Germanium at the manganese position (Ge(Mn)) in monoclinic Li₂MnBr₅ (lithium manganese bromide) (#8) (1 out of 4) was studied in r2SCAN meta-GGA, where its energy of substitution equals 1.9 eV. hexagonal Mn-Ni compound Mn₃Ni (#194) was studied in DFT-LDA, where its DOS within ~0.2 eV of E_F equals 0.689 states/eV per atom. Titanium at the vanadium position (Ti(V)) in trigonal HfVS₄ (hafnium vanadium sulfide) (#164) (1 out of 6) was studied in PBEsol+DMFT (remark: doubtful: the cells may differ in a second way, such as a distortion that only some of them made, so their differences needn't come from the stated change), where its maximum long-time d-shell magnetic moment in the paramagnetic phase equals 0.977 μB and its maximum instantaneous local moment of a d shell equals 1.940 μB. Within GGA-PBEsol, monoclinic Ge2 K2 Pb1 Se4 (#12) is found to have an atomic volume of 27 A^3/atom. Within HSE06 hybrid DFT, a thin (11-20)-oriented layer of Pd-Ag-Sn compound PdAgSn₂ (around 10 angstroms thick, outermost tin swapped out for bismuth) is found to have a vacuum work function of 4.4 eV. Ba2CdAsBi (Cmc21) was studied in PET-OMAD-S (machine-learned potential), where its ΔH_f equals -0.9 eV per atom. Within HSE06 hybrid DFT, the (10-10) surface of Sc4RhInGa2 (R-3m) (5.5 Å film) is found to have a vacuum work function of 3.5 eV. A (001) slab of tetragonal Zr₄TaN₄ (zirconium tantalum nitride) (#87) (d_slab = 6.9 Å) was studied in GGA-PBEsol, where its calculated band-gap energy equals 0.0 eV.